DFT results

detailed balance with unit sticking on optB88-vdW//rev-vdW-DF2 run on CO2 adsorbed on Al/Ru-terminated RuAl(110) (remark: the same calculation in rev-vdW-DF2 missed its lab check on binding energies) finished: common logarithm of the desorption rate coefficient k_des in s⁻¹ at 200 °C = 9.0, common logarithm of the desorption rate coefficient k_des in s⁻¹ at 300 °C = 10.1, common logarithm of the desorption rate coefficient k_des in s⁻¹ at 400 °C = 10.9